Simulation summary

At the r²SCAN+rVV10 level, the etch step (*Si)SiF3 → *SiF + SiF2(g) (SiF2 leaving; once the site has reacted with 2 F2) on F-terminated Si(110) (one F per surface Si atom) (1.25 nm² surface cell) (remark: may include the relief of strain in an etched pit) shows a zero-point correction to the reaction energy (to the separated products) of -0.10 eV.

According to r²SCAN+rVV10, the reaction Ge (second layer) + Si (top layer) → Ge (top layer) + Si (second layer) (direct exchange between the top two layers; the two bonded atoms swap places directly, with no adatom or vacancy to help) on H-covered Si(001)-2×1, strained by −1.5% in its plane (2.29 nm² cell) has a zero-point correction to the reaction energy of -0.01 eV.